Compound; Space group; Method; Result
SrYTiN3; C2/c; HSE06; calculated least direct gap 3.01 eV
VSbO4; P2_1/m, No. 11; HSE06; "calculated least direct gap 3.40 eV; calculated band gap with spin-orbit coupling 3.11 eV"
Al2CTe; Pna2_1, No. 33; r2SCANh; "calculated least direct gap 2.40 eV; density 4.32 g/cm³; energy above competing phases 70 meV/atom"
NaBaTiTaO6; R3m, No. 160; r2SCAN+rVV10; calculated least direct gap 2.52 eV
(SOF3)(BF4); R3m; HSE06+D3; "calculated least direct gap 7.37 eV; density 2.41 g/cm³; energy above competing phases 100 meV/atom"
sulvanite Cu3NbTe4; P-43m; HSE06; calculated least direct gap 2.03 eV
Ca2AlVO6; P2_1/c, No. 14; HSE06; calculated least direct gap 3.05 eV
AgAlGeSe4; I-4, No. 82; r2SCAN+rVV10; calculated least direct gap 1.95 eV
SnTa2O6; Cm, No. 8; HSE06; "calculated least direct gap 3.64 eV; calculated band gap with spin-orbit coupling 3.48 eV"
Tl5VO5; P1, No. 1; HSE06; calculated least direct gap 2.02 eV
PbHf3O8; P2, No. 3; HSE06; "calculated least direct gap 4.13 eV; density 9.59 g/cm³; energy above competing phases 34 meV/atom"
TiWO5; P-1, No. 2; r2SCAN+U; "calculated least direct gap 2.86 eV; calculated band gap with spin-orbit coupling 2.74 eV"